{"formula": "cubic ZrRu2Ge", "sg": "Fm-3m", "xc": "r2SCAN meta-GGA", "avg. Bader charge (Ru) [e]": -0.79, "avg. Bader charge (Zr) [e]": 1.59, "avg. Bader charge (Ge) [e]": -0.02}
{"formula": "tetragonal Al2V2Ti", "sg": "P4/mbm", "xc": "r2SCAN meta-GGA", "avg. Bader charge (Ti) [e]": 1.01, "avg. Bader charge (V) [e]": 0.12}
{"formula": "orthorhombic W13Nb3", "sg": "Amm2", "xc": "r2SCAN meta-GGA", "avg. Bader charge (Nb) [e]": 0.72, "avg. Bader charge (W) [e]": -0.17}
{"formula": "cubic UPbF6", "sg": "Fm-3m", "xc": "r2SCAN+U", "avg. Bader charge (Pb) [e]": 1.68, "avg. Bader charge (U) [e]": 2.87, "avg. Bader charge (F) [e]": -0.76}